diffusion of the pair of substitutional Cl and a vacancy on Al sites along the Σ5 (310)[001] symmetric tilt grain boundary in CsCl-type RhAl / DFT (PBEsol) (remark: not checked against measurements) / segregation energy referenced to the identical defect in bulk RhAl (negative values favor segregation) -2.48 eV